Simulation summary

* a-SiO₂ slab with 4.1 surface OH per nm², reaction [C5H8O2]H* + RuO4 → [C5H8O2]ORuO2(OH)* at a full inhibitor layer of pivalic acid (bound by tBuCOOH + OH* → C5H9O2* + H2O; 2.8 per nm²), less one molecule per cell,, 1.45 nm² cell, gas at 10 Pa: transition-state theory on optB88-vdW//r2SCAN+rVV10 (remark: not checked against measurements; one patch of a glass that a learned potential made; the slab has a lower form; with estimated vibrations) Arrhenius activation energy of the reaction from the adsorbed state (250 °C) 1.30 eV, log10 of the rate constant of the reaction from the adsorbed state in s⁻¹ (250 °C) -0.4, log10 of the reverse rate constant in s⁻¹ (250 °C) -5.0, log10 of the reaction probability per collision (250 °C) -10.5